Calculated properties

Q: What does PBEsol give for Y6MnAs2 in P-62m, hexagonal?
A: The total magnetic moment per atom is 0.01 μB per atom.

Task: estimate the PBEsol result for oP10-CrB4(001) surface (film thickness 8.5 Å).
Answer: total magnetic moment per atom 0.08 μB per atom